{"formula": "amorphous InGaZnO4 (cooled at 3 K/ps)", "case": "O atom (bonded to 3 In and 1 Ga; 3.82 Å from the defect) at interstitial H (charge +1; as a hydroxyl; nearest metals Zn at 2.5 Å, Zn at 2.6 Å, In at 2.7 Å, Zn at 2.9 Å and Zn at 3.0 Å)", "xc": "LAK on r2SCAN geometries", "remark": "such values missed their lab check; a learned potential made the glass; the sign means little, as η is near 1", "electric quadrupole coupling constant C_Q of the O-17 nucleus [MHz]": -2.12}